First-principles data

[ωB97M-V//ωB97X-D3(BJ)] gas-phase dissociative ionization e⁻ + WO2(OtBu)2 → WO(OtBu)2⁺ + O + 2 e⁻ (remark: not checked against measurements): Eth (thermochemical, 0 K) = 13.72 eV
[vdW-DF2] SiH2I2(ads) on clean Al(111), intact molecule, surface coverage 0.91 nm^-2 (remark: the same calculation in r2SCAN+rVV10 missed its lab check): adsorption energy, defined as E(adsorbate/surface) − E(surface) − E(free adsorbate) = -1.18 eV
[r²SCAN+rVV10//rev-vdW-DF2] SiH3N(CH3)2(ads) on NbSi2(10-12) (Si-term., 7.8 CH3/nm² preadsorbed), periodic surface cell of 1.53 square nanometres (remark: may include a further rebuilding of the surface; a rough estimate, and no saddle; the path's top lies elsewhere): energy required to push the molecule through the adsorbed layer, relative to the gas = 0.38 eV
[HSE06 on r²SCAN geometries] amorphous 3:1:2 indium-gallium-zinc oxide, Zn atom (bonded to 4 O; 2.64 Å from the defect) at interstitial H (charge -1; as a hydroxyl; nearest metals Zn at 2.6 Å, In at 2.8 Å, Ga at 2.8 Å, In at 2.8 Å and Zn at 2.9 Å) (remark: such values missed their lab check; a learned potential made the glass; it may ionize in a larger cell; metals trap two of the electrons, and in HSE06 such forms are almost never as stable as charge +1): QCC C_Q for Zn-67 = -29.3 MHz
[RPBE//rev-vdW-DF2] the reaction CH3C(C)NH* → CH3CNH* + C* on Pt(111): forward barrier Ea,fwd, referenced to the adsorbed reactant = 1.13 eV
[ωB97M-V//ωB97X-D3(BJ)] the gas-phase silylation IrCl(CO)3 + Si2Cl6 → Ir(SiCl3)(CO)3 + SiCl4 (remark: not checked against measurements): enthalpy of the singlet transition state for step 1 of 2 relative to the separated reactants at 298 K = 99.2 kJ mol⁻¹
[BEEF-vdW on rescaled rev-vdW-DF2 geometries] substitutional Pd at a site 5.2 Å below the Rh(110) surface (remark: the same calculation in rev-vdW-DF2 missed its lab check on pure metals): Pd_Rh defect formation energy with chemical potentials from solid Pd and solid Rh = 0.30 eV
[harmonic transition-state theory on RPBE//rev-vdW-DF2] decomposition of chemisorbed or physisorbed CH2OH to surface-bound HCHO and H on Si/Ti-terminated Ti5Si3(0001) (remark: the program warned about an electronic state): log10(kf/s⁻¹) at 200 °C = 8.0, log10(kf/s⁻¹) at 300 °C = 8.8, log10(kf/s⁻¹) at 400 °C = 9.4, log10 of the reverse rate coefficient in s⁻¹ per surface site at 300 °C, for unit coverages of the reacting species = -6.7
[optB88-vdW//rev-vdW-DF2] reaction TaCp(NH)* → Ta(NH)* + (Cp)* on N-terminated ε-TaN(10-11) (remark: the same calculation in rev-vdW-DF2 missed its lab check; the saddle has no imaginary mode on a rigid slab; a much lower path may exist): forward barrier Ea,fwd, referenced to the adsorbed reactant = 2.61 eV
[B3LYP-D4/C-PCM] first intermediate for W-O bond breaking with aqueous HF2⁻ as the etching species (WO3 represented by the WO2(OH)-OWO2OH cluster), 2 further explicit waters, etchant at 1 mol/L, a path on which the metal first binds the new group; at this point: with the bond whole and a new group other than water on the metal: internuclear distance of the scissile W–O bond to the leaving group = 1.933 Å, new W–F bond length = 1.933 Å, angle θ between the newly formed bond and the bond to the leaving group (LG) = 153 deg
[optB88-vdW//rev-vdW-DF2] decomposition of chemisorbed or physisorbed CoI2 to surface-bound CoI and I on Co/Si-terminated CoSi2(110) (remark: this method puts whole depositions too far uphill): energy change of the surface reaction, each species adsorbed on its own = -0.89 eV
[HSE06] HfZrO4 (hafnium zirconate) in Pc, No. 7, scandium–tungsten complex (Sc_Hf–W_Hf), polar orthorhombic phase, Hf and Zr in alternate (001) planes, charge 0, spin 1/2, about C1 symmetry, nucleus: O with 1 W at 2.06 Å, 2 Zr at 2.17 to 2.30 Å and 1 Hf at 2.28 Å, 2.06 Å from the atom with the most spin: ¹⁷O isotropic hyperfine coupling constant = 0.46 MHz, uniaxial hyperfine constant b of the oxygen-17 nucleus (A∥ = a + 2b) = -4.92 MHz, ¹⁷O quadrupolar coupling constant CQ = -2.14 MHz, asymmetry parameter of the electric-field-gradient (EFG) tensor = 0.69, N↑ − N↓ in the atom's Voronoi cell = 0.038 electrons, Np↑ − Np↓ in the atom's PAW sphere = 0.011 electrons